Simulation summary

Pt2Al3 in P-3m1, No. 164, unsupported Ø 0.44 nm nanowire with [10-10] axial orientation, made, Al4Pt3 per period, 7 atoms in total by r²SCAN (remark: partly reconstructed from the ideal cut) → average relaxation-induced bond strain with respect to the ideal as-cut geometry -2.9 %, largest center-to-center distance between atoms across the nanowire 3.4 Å
VSi2 in P6222, No. 180, unsupported Ø 1.17 nm nanowire with [2-1-10] axial orientation, made, V13Si26 per period, 39 atoms in total by r²SCAN (remark: partly reconstructed from the ideal cut; magnetic here, unlike the bulk, perhaps spuriously) → average relaxation-induced bond strain with respect to the ideal as-cut geometry -0.2 %, largest center-to-center distance between atoms across the nanowire 11.1 Å
OsSi in Pm-3m, free-standing 0.56 nm diameter [111] nanowire, 10 atoms per repeat, as Os5Si5 by r²SCAN (remark: partly reconstructed from the ideal cut; magnetic here, unlike the bulk, perhaps spuriously) → average relaxation-induced bond strain with respect to the ideal as-cut geometry 0.0 %, largest center-to-center distance between atoms across the nanowire 4.6 Å
Pd2Al3 in P-3m1, No. 164, unsupported Ø 0.74 nm nanowire with [10-10] axial orientation, made, Al12Pd8 per period, 20 atoms in total by r²SCAN (remark: partly reconstructed from the ideal cut; a lower structure may have been missed) → average relaxation-induced bond strain with respect to the ideal as-cut geometry 5.3 %, largest center-to-center distance between atoms across the nanowire 6.1 Å
Ni2Si in Pnma, No. 62, unsupported Ø 0.64 nm nanowire with [100] axial orientation, made, Ni10Si5 per period, 15 atoms in total by r²SCAN (remark: partly reconstructed from the ideal cut; magnetic here, unlike the bulk, perhaps spuriously) → average relaxation-induced bond strain with respect to the ideal as-cut geometry -1.3 %, largest center-to-center distance between atoms across the nanowire 5.5 Å